First-principles data

| Crystal | Symmetry | Case | Theory | VBM depth below vacuum [eV] |
|---|---|---|---|---|
| double perovskite MoMgBa2O6(100) | - | outermost layer a half layer of Ba, subsurface O, from the bulk band edges | DFT-r2SCAN | 4.26 |
| monoclinic CoAgF5(110) | C2/c | outermost layer a half layer of F, subsurface F and 2 Ag, from the bulk band edges | r²SCAN+U | 8.61 |
| monoclinic Ta2K3S11(100) | C2/c | outermost layer K, subsurface S and S, from the bulk band edges | r²SCAN+rVV10 | 4.70 |
| monoclinic Ga2MnF6(010) | C2/c | outermost layer 2 F, subsurface 2 F, from the bulk band edges | DFT-HSE06 | 9.27 |